{"compound": "BaHCl", "space_group": "P4/nmm", "method": "r²SCAN", "static dielectric constant": 8.6}
{"compound": "thallium zinc phosphate", "space_group": "P2_1", "method": "r²SCAN", "static dielectric constant": 12.6}
{"compound": "Ba2NdMoO6", "space_group": "P-1", "method": "r2SCAN+U and HSE06", "static dielectric constant": 39.5}
{"compound": "Na2Cu3Ge4O12", "space_group": "P-1", "method": "r2SCAN and HSE06", "static dielectric constant": 8.9}